DFT results

We ran r2SCAN+rVV10 + harmonic transition-state theory on rescaled r2SCAN geometries and vibrations on boron diffusing interstitially in cubic ruthenium aluminide [Pm-3m] (under 1 bar each of B2H6 and H2, as if the solution stayed dilute and no compound formed) (remark: not checked against measurements) and found that its base-10 logarithm of the permeability in atoms per meter per second at 100 °C is -0.4.